Simulation summary

formula & symmetry & theory & density [g/cm³] & energy above competing phases [meV/atom] & cohesive energy [eV/atom] & states at Fermi level [per eV per atom] & observed \\
\hline
BiTe & P-3m1 & r2SCAN+rVV10 & 8.00 & 4 & 2.75 & 0.02 & density 8.23 g/cm³ (tsumoite, calculated from X-ray cell) \\